Computed values

Ge₄Pb₂S₇SeSn₂ (Cm, No. 8) by optB86b-vdW (remark: doubtful: it includes the strain energy of another functional's geometry) → formation enthalpy -0.5 eV atom⁻¹
L10 NiFe (P4/mmm) by BLYP → calculated Eg 0.0 eV
Ge₄O₁₆Si₂SnTi (Pmm2, No. 25) by SCAN → calculated Eg 2.2 eV
Ag₃AsCa₃P₂ (P3, No. 143) by r2SCAN meta-GGA → length of lattice vector a 7.095 Å, lattice constant c 4.219 Å
(001)-oriented B27-titanium monoboride surface, 6.8 Å thin film by revPBE → density of states within about 0.2 eV of the Fermi energy 0.777 states/eV per atom
NbO₁₀P₂Ta (P4mm, No. 99) by HSE03 → calculated Eg 4.5 eV
CaCo₂P₂ (I4/mmm, No. 139), neutral antisite P on the Co sublattice, calculated in a cell of 25 atoms by DFT-LDA (remark: doubtful) → cell spin magnetic moment 4.017 Bohr magnetons
diamond-cubic germanium (Fd3̄m, No. 227) by r2SCAN meta-GGA → calculated Eg 0.3 eV